Calculated properties

Crystal  Symmetry  System  Functional  Remark  Result  experiment
gas-phase dissociation Zn(CH2SiMe3)Cl⁻ → ZnCl⁻ + CH2SiMe3  -  -  ωB97M-V//ωB97X-D3(BJ)  not checked against measurements  dissociation energy at 0 K 1.48 eV  -
gas-phase reaction SbCl2I → SbCl2 + I  -  -  a collision-limit estimate on PBE0-D3(BJ)  not checked against measurements  log10(k∞,max/s⁻¹) at 200 °C -7.2; log10(k∞,max/s⁻¹) at 300 °C -3.1; log10(k∞,max/s⁻¹) at 400 °C -0.3  -
intermediate in the aqueous cleavage of the Si-O bond of Si(OH)3-OH by HF2⁻  -  1 further explicit water, etchant at 1 mol/L, associative path; at this point: adduct  B3LYP-D4/C-PCM  -  Si–O distance to the leaving group 1.786 angstrom; interatomic distance between Si and F in the new bond 1.743 angstrom; entering group–reaction centre–leaving group bond angle 178 degrees  -
CO₂ adsorbed on dehydrated a-SiO₂ with strained, exposed Si sites and a free OH density of 1.4 nm⁻²  -  coverage 0.69 per nm², intact  rev-vdW-DF2//r²SCAN+rVV10  the same calculation in r2SCAN+rVV10 missed its lab check; one small patch, and a learned potential made the glass; the surface is metastable, as it has a lower form; at best metastable, as a reacted form is lower in r2SCAN+rVV10  adsorption energy (negative if bound) -0.29 eV  -
CH₂NH₂* dissociation into CH₂* and NH₂* on Mo(111)  -  -  harmonic transition-state theory on r²SCAN+rVV10//rev-vdW-DF2  the same calculation in rev-vdW-DF2 missed its lab check on barriers  log10 of the rate constant of the forward reaction in s⁻¹ at 200 °C 4.6; log10 of the rate constant of the forward reaction in s⁻¹ at 300 °C 6.2; log10 of the rate constant of the forward reaction in s⁻¹ at 400 °C 7.3; log10 of the reverse rate coefficient in s⁻¹ per surface site at 300 °C, for unit coverages of the reacting species -2.7  -
pristine Ru(0001)  -  C atom (in CHO2; bonded to 2 O, and to Ru of the surface) of reacted HCOOH (split into CHO2 (on Ru) and H (on Ru)), coverage 0.99 per nm²  r²SCAN ΔSCF on r²SCAN+rVV10 geometries  not checked against measurements; other products may be lower  shift in carbon 1s binding energy, after addition of the substrate's work function before adsorption, from that of carbon bonded to H and 2 O in HCOOH vapour -4.00 eV; initial-state part of the C 1s shift (relative to C bonded to H and 2 O in gaseous HCOOH, after adding the adsorbate-free surface's work function) 0.67 eV; final-state (screening) part of the C 1s shift (relative to C bonded to H and 2 O in gaseous HCOOH, after adding the adsorbate-free surface's work function) -4.67 eV  -
amorphous oxide with a metal composition of In:Ga:Zn = 1:1:4  -  Ga atom (bonded to 4 O at 1.80 to 1.89 Å), defect-free, quenched sample 3  r²SCAN with semicore states  such values missed their lab check; a learned potential made the glass  ⁷¹Ga quadrupolar coupling constant C_Q 11.4 MHz  -
nickel interstitial embedded in the layer of an unsupported 1T-PtSe₂ monolayer  -  -  r²SCAN+rVV10 with spin–orbit coupling  such values missed their lab check  charge-state transition level (1-/0) referenced to the VBM 1.08 eV; charge-state transition level (1-/0) under the CBM 0.32 eV; ε(0/-1) vs. vacuum -4.68 eV  -
an isolated pair of neutral Kr and Nb atoms  -  lowest electronic state found, positive if the Nb end is positive  scalar-relativistic r²SCAN  -  dipole moment with the atoms 0.3 Å apart -1.79 D; dipole moment with the atoms 0.35 Å apart -0.85 D; dipole moment with the atoms 0.4 Å apart -0.92 D; dipole moment with the atoms 0.45 Å apart 0.35 D; dipole moment with the atoms 0.5 Å apart -0.99 D; dipole moment with the atoms 0.6 Å apart -1.27 D  -
gallium zinc oxide (amorphous, 1 Ga per 1 Zn)  -  O atom (bonded to 1 Ga and 2 Zn; 3.68 Å from the defect) at an O vacancy holding two H (charge 0; as two H on metals; the missing O was bonded to 2 Ga and 1 Zn; nearest metals Ga at 1.8 Å, Zn at 1.9 Å, Ga at 2.2 Å, Zn at 3.2 Å and Ga at 3.2 Å)  r²SCAN  such values missed their lab check; a learned potential made the glass  ¹⁷O quadrupolar coupling constant C_Q 5.45 MHz; η_Q 0.54  -
a-SiCN:H with 39 at.% H (modeled as Si₃₆N₂₂C₂₈H₅₄)  -  reaction Si-N + HF → Si-F + H-N of one molecule with one Si-N bond, at one 1.77 Å bond picked as typical, with the attacked Si bonded to 1 N and 3 C, and the leaving N to 3 Si at angles of 113° and 119° to the bond  r²SCAN+rVV10  this method missed its lab check on reaction energies; the glass is a bond-switching model  Δ_rG at 25 °C and gas partial pressures of 1 bar each 0.43 eV; Δ_rG at 400 °C and gas partial pressures of 1 bar each 0.99 eV; Δ_rG at 900 °C and gas partial pressures of 1 bar each 1.71 eV  -
pristine Cu₂O(111)  -  ordered monolayer of the sulfonic acid C4H10O3S (R-SO3H → RSO3* + H*, R = butyl, H* on a surface anion), 4.84 molecules per nm², 3 per cell  optB88-vdW on rev-vdW-DF2 geometries  this kind of calculation missed its lab check; such changes were mostly too negative; a non-stoichiometric surface may be more stable; not every molecule is bonded to the surface; protons moved, so the layer isn't quite the equation's product; includes a rearrangement of the surface  work function shift ΔΦ on coating (vacuum-level step, excluding band bending) -1.44 eV  -
a (001) superlattice of anatase TiO2 and HfO2  -  2 and 2 cation planes in turn, stress-free, space group P21/m  DD-PBE0 on r²SCAN+rVV10 geometries  not checked against measurements  theoretical band gap E_g 4.32 eV  -
wurtzite zinc oxide  P6₃mc  N substitutional on O, charge -1, C3v symmetry, local vibrational mode: the 3rd highest of 3, mostly of atoms other than the defect's N, in a phonon gap  RPBE at r²SCAN's lattice  its lab check passed, but had no case like this  harmonic frequency ω 278 cm^-1  -
rock-salt beryllium oxide  -  -  DD-PBE0 on r²SCAN+rVV10 geometries  the rock-salt cell is probably only metastable; the structure is a saddle, not a minimum  theoretical band gap E_g 11.31 eV  BeO (P63mc): band gap 10.6 eV
an isolated pair of neutral Sb and Os atoms  -  lowest electronic state found, relative to the separate atoms  scalar-relativistic LDA  not checked against measurements  potential energy of interaction with the atoms 0.9 Å apart 473.2 eV; potential energy of interaction with the atoms 1 Å apart 298.6 eV  -